Computed values

We ran transition-state theory on r2SCAN+rVV10 (no better than guessing on published processes) on the initial uptake of RuO4 after the inhibitor bis(dimethylamino)dimethylsilane (100 Pa; a layer with a one-molecule gap in each cell wherever it stays, which leaves SiOCH with none) on bare Cu(111) surface versus a methylated amorphous SiO2 surface used to model SiOCH, with 2.8 Si-CH3 and 1.4 OH per nm² (precursor at 10 Pa) (remark: this method missed its lab check on sticking probabilities; first steps on ideal surfaces, not a film's selectivity; one patch of a glass that a learned potential made; the slab may have a lower form; this approach missed its lab check on selectivity; uptake on Cu(111) may be too high; uptake on SiOCH may be too low) and found that its base-10 logarithm of the uptake rate on Cu(111) relative to SiOCH at 150 °C is 13.2, its base-10 logarithm of the uptake rate on Cu(111) relative to SiOCH at 250 °C is 11.5 and its base-10 logarithm of the uptake rate on Cu(111) relative to SiOCH at 350 °C is 10.2.